Calculated properties

compound & symmetry & system & method & remark & result \\
\hline
Ag$_5$Cu$_2$ & No. 12 & - & EAM (force field) & - & softest optical mode frequency at q = 0 (negative if unstable) 67.28 cm^-1 \\
TaRh2Al & I4/mmm & (100) surface, 4.0 Å film & HSE & - & calculated E$_{gap}$ 0.00 eV \\
CoAu3Al6 & P3m1 & - & DFT-LDA & - & density of states within about 0.2 eV of the Fermi energy 0.218 states/eV per atom \\
Mg4Rh2Ag3 & P-3m1 & (10-10) surface, 7.7 Å film & PET-MAD-S 1.6 (machine-learned potential) & - & surface energy 1.51 J m⁻² \\
MgPb3S2Se2 & R-3m & (10-10) surface, 5.9 Å film & r2SCAN+rVV10 & - & ionisation energy 5.00 eV \\
TaWC$_2$(11-20) slab & No. 187 & 7.4-Å-thick slab & r2SCAN+SOC & doubtful: it includes the strain energy of another functional's geometry & surface energy 3.26 J m⁻² \\
ordered Hf$_2$Al$_{0.75}$Ga$_{0.25}$N & No. 166 & - & r²SCAN & - & V/N 15.5 A^3/atom \\
Ti$_2$SnN & - & (11-20) surface slab, thickness ≈ 8 Å, indices referred to the ordered cell, Ge substituted for the outermost Sn & GGA-PBEsol & - & average distance from each atom to its closest neighbor 2.192 angstrom; height difference Δz between the highest and lowest atoms 6.013 angstrom; nearest-neighbour distance from a substitution site to the rest of the slab 2.769 angstrom \\
Ca$_2$CuN$_2$ & No. 139 & neutral Ca self-interstitial (Ca$_{\mathrm{i}}$), supercell of 25 atoms & HISS & doubtful: the average over energy may be far from the value at the Fermi level itself, and can even change the other way & density of states within about 0.4 eV of the Fermi energy 0.349 states/eV per atom \\
MgRh$_4$Zn$_2$Ge & No. 123 & neutral Ge vacancy (VGe), supercell of 32 atoms & r²SCAN & - & average displacement of first-nearest-neighbor atoms away from the defect site 0.030 angstrom; maximum host-atom displacement Δr$_{max}$ 0.094 angstrom \\
K4AgAuP2 & C2/m & neutral Au interstitial, 32-atom cell, from the pure elements & r2SCAN+D3(BJ) & doubtful & ΔE$_f$ 1.69 eV \\
NaZnP & No. 194 & Li dopant on a Zn site (LiZn), site fraction 1/8 & SevenNet-0 (machine-learned potential) & - & energy of substitution -0.01 eV \\
Mg3ZnGe2O8 & R-3m & Si substituting for Ge, 1 in 4 & r²SCAN & - & energy of substitution -3.15 eV \\
CaMg$_5$Ga$_2$(0 1 0) slab & No. 71 & 12.6-Å-thick slab & SevenNet-0 (machine-learned potential) & - & surface energy 0.52 J m⁻² \\
ordered BaSe$_{0.5}$S$_{1.5}$ & No. 1 & - & GGA-PBEsol & - & bulk modulus K 39 GPa \\
Chevrel-phase Mo$_3$Te$_4$ & - & Cd dopant on a Mo site (CdMo), site fraction 1/12 & PET-OMat-S (machine-learned potential) & - & energy of substitution 1.55 eV \\
RuNi$_2$Cu(11-20) slab & No. 160 & 6.4-Å-thick slab & HSE & - & work function φ 4.17 eV \\
RuIr & I41/amd & (110) surface, 8.1 Å film & r²SCAN & - & surface energy 3.14 J m⁻² \\
AuInSb & No. 156 & neutral Au vacancy (VAu), supercell of 27 atoms & r2SCAN+SOC & - & density of states within about 0.4 eV of the Fermi energy 0.488 states/eV per atom \\
ordered WSe$_{0.5}$Te$_{1.5}$ & No. 11 & ultrathin sheet, 2 monolayers & HSE12s & - & electron affinity χ 3.49 eV \\
Ga$_2$Al$_2$N$_3$P(11-20) slab & No. 160 & 4.9-Å-thick slab & GGA-PBEsol & - & calculated minimum direct band gap 0.954 eV \\
HfZr$_2$PtAu$_2$Al$_3$ & No. 38 & Ag dopant on an Au site (AgAu), doped with 12.5% silver & GGA-PBEsol & - & density of states within about 0.4 eV of the Fermi energy 0.443 states/eV per atom \\
MgV$_2$O$_5$ & No. 63 & Cu dopant on a vanadium site (Cu$_{\mathrm{V}}$), site fraction 1/12 & r2SCAN+D3(BJ) & - & calculated widest DOS gap near the Fermi level E$_F$ 0.470 eV; calculated energy gap between occupied and unoccupied states 0.000 eV \\
Pd$_7$ZnAs$_2$Te$_2$ & No. 139 & neutral Te-on-As antisite (TeAs), supercell of 24 atoms & MS-B86bl & - & density of states within about 0.4 eV of the Fermi energy 0.399 states/eV per atom \\